DFT results

compound & space group & system & method & result \\
\hline
NiAsTe & P3m1, No. 156 & - & rVV10 & density of states within about 0.2 eV of the Fermi level 0.450 states/eV per atom; mean Fermi velocity 6.827 10⁵ m/s \\
SnAgCuY2 & Amm2, No. 38 & - & vdW-DF3-opt2 & density of states within about 0.2 eV of the Fermi level 0.717 states/eV per atom \\
TiAl2 & Cmmm & -3% biaxial strain in the (100) plane & HSE03 & density of states within about 0.2 eV of the Fermi level 0.318 states/eV per atom; energy relative to the unstrained cell 23.02 meV/atom; mean in-plane stress, positive in tension -8.331 GPa \\
Ti2BN & Cmcm, No. 63 & under +0.75% shear between [100] and [010] & r2SCAN & density of states within about 0.2 eV of the Fermi level 0.352 states/eV per atom; energy relative to the unstrained cell 0.246 meV/atom; shear stress 1.074 GPa \\
Sn4Cu & Ccce, No. 68 & [010] axis strained uniaxially by +2% & r2SCAN & density of states within about 0.2 eV of the Fermi level 0.403 states/eV per atom; uniaxial stress, positive in tension -0.281 GPa \\
Al5PtIr4 & P4/mmm, No. 123 & - & N12 & density of states within about 0.2 eV of the Fermi level 0.200 states/eV per atom \\
Ti3Rh & Pm-3m, No. 221 & at the lattice parameters of RhAl3 & LDA (VWN) & density of states within about 0.2 eV of the Fermi level 1.715 states/eV per atom; mean Fermi velocity 2.847 10⁵ m/s \\
IrCrTa2 & P4/mmm, No. 123 & under 4 GPa & HSE06 & density of states within about 0.2 eV of the Fermi level 0.512 states/eV per atom; mean Fermi velocity 4.321 10⁵ m/s \\